First-principles data

| Formula | System | Functional | Length of the newly formed Mg–Si bond in the product [Å] |
|---|---|---|---|
| Si(111) with each surface Si atom capped by one hydrogen atom | reaction Si-H* + MgCp2 → Si-Mg(C5H5)* + CpH (ligand exchange on a hydrogen-ended surface), 1.15 nm² supercell | r2SCAN+rVV10 | 2.55 |